First-principles data

crystal	space group	theory	volume [Å³/atom]
RbFeS₂O₈	P-3m1	PBE+U	16.0